At the r2SCAN+rVV10 level, C₂₀H₁₂N₄S₄ (P1̄) shows an energy above hull of 270 meV/atom, a cohesive energy of 5.24 eV/atom and a density of 1.57 g/cm³.

According to DFT-r2SCAN, Ti4FeRu (Amm2) has an elastic constant (C44) of 80.6 GPa, an elastic constant (C55) of 92.7 GPa and an elastic constant (C66) of 60.2 GPa.

According to DFT-r2SCAN, Ti₂Ir₂Cu₂GaAl (P4̄m2) has a resistivity times mean free path along worst axis of 11.0 ×10⁻¹⁶ Ω m².

According to DFT-r2SCAN, LaScGa (Pnma) has an energy of formation of -0.54 eV per atom.